First-principles data

Within PBE0, Cs2PuCl6 in P-3m1 (+2.4% biaxial strain in the (11-20) plane) is found to have a maximum site-projected spin moment of 4.240 μB.
Within r2SCAN, CoNi$_2$Cu in P4/mmm (on the lattice of CoPt2Cu) is found to have a net spin moment of 0.85 Bohr magnetons per atom.
CaAl$_2$C$_2$ in P$\bar{3}$m1 was studied in PBEsol (remark: without LO-TO splitting), where its highest-frequency Γ mode without LO–TO splitting equals 596 cm^-1.
Within r²SCAN+D3(BJ)-ATM, AgSn3 in R-3m is found to have an electronic DOS in a window of about ±0.2 eV centered on the Fermi energy of 0.480 states/eV per atom and a ⟨v$_F$⟩ of 10.80 10⁵ m/s.
Cs$_2$AcLaSe$_4$ in P2/m was studied in PBEsol (remark: doubtful), where its hole effective mass (harmonic mean over directions) equals 0.594 m_e.
Within PBEsol, Ga$_3$Al$_2$P$_2$Bi$_3$ in R3m is found to have an electronic DOS in a window of about ±0.2 eV centered on the Fermi energy of 0.079 states/eV per atom.
CrIr2 in Fmmm was studied in HSE06, where its volume equals 13.1 Å³ per atom.
AsPO$_4$ in Cmcm was studied in PBEsol (remark: without LO-TO splitting), where its highest-frequency Γ mode without LO–TO splitting equals 1061 cm^-1.
W$_4$SiC$_3$ in Fmm2 was studied in OFR2, where its electronic DOS in a window of about ±0.4 eV centered on the Fermi energy equals 0.252 states/eV per atom and its mixing enthalpy with respect to P$\bar{6}$m2 WC and P$\bar{6}$m2 WSi equals 318.6 meV per atom.
MgRhZn in Imma (on the lattice of MgAgZn) was studied in HSE06, where its computed band-gap energy equals 0.00 eV.
AlGa$_2$As$_2$Sb in P3m1 was studied in PET-OMat-S (machine-learned potential) (remark: without LO-TO splitting), where its highest-frequency Γ mode without LO–TO splitting equals 348 cm^-1.
PtGe$_2$ in Fm$\bar{3}$m (on the lattice of PtSn2) was studied in MACE-MPA-0 (machine-learned potential), where its frequency of the lowest Γ-point optical mode (negative values denote imaginary frequencies) equals 76.63 cm^-1.